RbZn2Bi2 in #139 by r²SCAN+rVV10, for its lowest face -> γ_s 0.36 J/m², workfunction ϕ 1.46 eV
CsTaTe3 in C2221 by r²SCAN+rVV10, for its lowest face -> γ_s 0.22 J/m², workfunction ϕ 3.88 eV
YCBr in #12 by r²SCAN+rVV10, for its lowest face -> γ_s 0.12 J/m², workfunction ϕ 4.51 eV